Calculated properties

* aqueous-phase [Fe(C2H7O7P2)(H2O)4]2+, octahedral, sextet, ligand bound by 2 phosphoryl O, protonated at alcohol O and phosphoryl O ×3; ligand, in any protonation state: 1-hydroxyethane-1,1-diphosphonate: ωB97M-V/SMD//B3LYP-D4 with no outer waters lowest Wiberg bond order from Fe to the ligand's phosphoryl O 0.30, highest Wiberg bond order from Fe to the ligand's phosphoryl O 0.41, lowest Wiberg bond order from Fe to water 0.22, highest Wiberg bond order from Fe to water 0.25